At the rev-vdW-DF2 level, the loss of one F atom from adsorbed MoF₆ to the Mo(321) surface, leaving MoF₅* and F*, at a hydrogen precoverage of 10.8 atoms per nm² (1.11 nm² cell) (remark: further bonds break past the saddle) shows a length of the breaking Mo-F bond in the transition state of 2.55 angstrom, an imaginary frequency of the transition state (magnitude, rigid slab) of 47 cm⁻¹, a Q_ads^TS (Bader, net) of -1.77 e and a ZPE difference between transition state and initial state of -0.01 eV.